Calculated properties

Task: estimate the transition-state theory on optB88-vdW//r²SCAN+rVV10 (no better than guessing on published processes) result for the initial uptake of bis(ethylcyclopentadienyl)ruthenium after the inhibitor diethyl disulfide (100 Pa; a layer with a one-molecule gap in each cell wherever it stays) on bare Ru(0001) versus methylated amorphous SiO2 (a model of SiOCH), with 2.8 Si-CH3 and 1.4 OH per nm² (precursor at 10 Pa) (remark: r2SCAN+rVV10 missed its lab check on sticking probabilities; first steps on ideal surfaces, not a film's selectivity; one patch of a glass that a learned potential made; the limits are for a further step that takes 1 s or no time; the slab may have a lower form; this approach missed its lab check on selectivity; uptake on Ru(0001) is rough; uptake on SiOCH may be too high).
Answer: lower limit of log10 of the uptake rate on Ru(0001) over that on SiOCH (150 °C) 14.4 and upper limit of log10 of the uptake rate on Ru(0001) over that on SiOCH (150 °C) 18.1